According to PET-MAD-S 1.6 (machine-learned potential), Y6PdBi2 [P-62m] has a bulk modulus K of 59 GPa.
According to r²SCAN, chalcopyrite CdGeP2 [I-42d] has a bulk modulus K of 74 GPa.
At the GGA-PBEsol level, ilmenite-type zinc metasilicate shows a bulk modulus K of 207 GPa. When it is measured, the bulk modulus is 216 GPa (ilmenite, static compression XRD).
At the rVV10 level, TiMn2S6 [C2/m] shows a bulk modulus K of 37 GPa.
According to r²SCAN, MgCd2Sc6In3 [C2/m] has a bulk modulus K of 71 GPa.
At the GGA-PBEsol level, HfTiTa2Ge2 [I4mm] shows a bulk modulus K of 163 GPa.
According to MACE-MPA-0 (machine-learned potential), SrCaAuAsO6 [Cm] has a bulk modulus K of 96 GPa.
At the rev-vdW-DF2 level, Be3Se2S [C2/m] shows a bulk modulus K of 37 GPa.
According to SevenNet-0 (machine-learned potential), OsRu8As6 [R-3] has a bulk modulus K of 180 GPa.
According to MACE-MPA-0 (machine-learned potential), PtNiGa [C2/m] has a bulk modulus K of 179 GPa.
According to GGA-PBEsol, NbW2Mo4 [I4mm] has a bulk modulus K of 277 GPa.
According to GGA-PBEsol, Nb4Ir5Zn [P4/mmm] has a bulk modulus K of 268 GPa.
According to rev-vdW-DF2, Bi4Te4SO [P2/m] has a bulk modulus K of 33 GPa.
At the PET-MAD-S 1.6 (machine-learned potential) level, KRb3Na2Ir2Br12 [Cm] shows a bulk modulus K of 11 GPa.
At the r²SCAN level, ordered Ta0.75Nb0.25W2 [Cm] shows a bulk modulus K of 276 GPa.
At the GGA-PBEsol level, Cs2Ga2P2O [C2/m] shows a bulk modulus K of 34 GPa.
At the PET-MAD-S 1.6 (machine-learned potential) level, YZr2N3 [P-3m1] shows a bulk modulus K of 196 GPa.
According to MACE-MPA-0 (machine-learned potential), HfSc2Pt2Ag3 [Amm2] has a bulk modulus K of 87 GPa.
At the r²SCAN level, LuScPd2 [Immm] shows a bulk modulus K of 115 GPa.
At the PET-OMAD-S (machine-learned potential) level, AgSnSiP3 [P1] shows a bulk modulus K of 77 GPa.
According to GAM, Be2Si2As3P [C2] has a bulk modulus K of 77 GPa.
According to GGA-PBEsol, Sc4CoNi3 [P4/mmm] has a bulk modulus K of 120 GPa.
According to PET-OMat-S (machine-learned potential), ordered In0.125Ga0.875Sb [Fmm2] has a bulk modulus K of 41 GPa.
At the PET-OMat-S (machine-learned potential) level, Ga3Al3B2P8 [R3m] shows a bulk modulus K of 89 GPa.